{"formula": "lanthanum scandium aluminum oxide (La2ScAlO6)", "sg": "I4/m", "xc": "PBEsol", "mean atomic volume [Å³ per atom]": 11.9}
{"formula": "rutile hafnium(IV) oxide", "case": "ε_biax = -0.8% in the (001) plane", "xc": "PBEsol", "ε(0)": 25.7, "experiment": "unstrained HfO2 (phase not stated): static permittivity 25 (298 K)"}
{"formula": "ruthenium cobalt silicide (RuCo2Si6)", "sg": "P-3m1", "xc": "PBEsol", "mean atomic volume [Å³ per atom]": 13.2}
{"formula": "titanium palladium aluminum arsenide (TiPdAlAs)", "sg": "Pmn21", "xc": "LDA", "density of states within about 0.2 eV of the Fermi energy [states/eV per atom]": 0.644}
{"formula": "germanium (Ge)", "sg": "Ia-3", "case": "ε_biax = +3% in the (110) plane", "xc": "r²SCAN", "density [g/cm³]": 5.458, "average nearest-neighbor distance [Å]": 2.448, "shortest Ge–neighbor distance in the first coordination shell [Å]": 2.446, "longest Ge bond length in the first coordination shell [Å]": 2.573, "out-of-plane strain ε⊥ for the (110) orientation [%]": -1.347, "experiment": "Ge (δ, cubic, Ia-3): density 5846 kg/m³ (metastable, decompressed from high pressure)"}
{"formula": "hafnium molybdenum titanium oxide (Hf2MoTiO8)", "sg": "Pm", "xc": "PBEsol", "remark": "not the ground state", "total magnetic moment per atom [Bohr magnetons per atom]": 0.17}
{"formula": "Ti-Ta-Nb-Co compound TiTaNb2Co4", "sg": "Amm2", "xc": "r²SCAN", "theoretical band gap [eV]": 0.00}
{"formula": "yttrium scandium indium nitride (YScInN3)", "sg": "I4mm", "xc": "revPBE", "remark": "doubtful", "effective mass of electrons [m₀]": 0.32}